| Compound | Space group | Method | Result |
|---|---|---|---|
| Mg₁₃Ba | Fm3̄c, No. 226 | r²SCAN | Drude plasma energy ħΩ_p 2.83 eV; Fermi velocity vF (rms) 4.83 ×10⁵ m/s; ρ·λ 33.1 ×10⁻¹⁶ Ω m² |
| SnIn₃Ba₃ | C2/m, No. 12 | r²SCAN | Drude plasma energy ħΩ_p 2.00 eV; Fermi velocity vF (rms) 3.36 ×10⁵ m/s; ρ·λ 42.9 ×10⁻¹⁶ Ω m²; lowest plasma frequency ωp 1.00 eV; largest intraband plasma frequency 3.12 eV; ρλ along the most favorable axis 18.3 ×10⁻¹⁶ Ω m² |